First-principles data

## ordered Zr0.5Ti0.5N (C2, #5), -4.5% biaxial strain in the (010) plane, other dimensions held
DFT (r2SCAN) results
calculated Eg: 0.00 eV

## Co6GaAl5 (Cmmm)
PBEsol+DMFT results
calculated Eg: 0.00 eV

## WHfS2Te2 (P-3m1, #164), at 4.5 GPa
HSE06+D3(BJ) results
calculated Eg: 0.00 eV

## PbCd3S4 (Pm, #6), +2.25% biaxial strain in the (001) plane, other dimensions held
LC-ωPBE results
calculated Eg: 6.19 eV

## C5H10N2O5 (C2/c, #15), at 1 GPa
HSE06+D3(BJ) results
calculated Eg: 6.34 eV

## Pb4Bi4Se5Te5 (Pm)
DFT (LDA) results
calculated Eg: 0.52 eV

## ScAgCr2O8 (I-4m2), at 8 GPa
DFT (r2SCAN) results
calculated Eg: 0.41 eV

## Cu2Ni3Sn2 (Cm, #8), +3% shear strain between [100] and [010]
hybrid DFT (HSE06) results
calculated Eg: 0.00 eV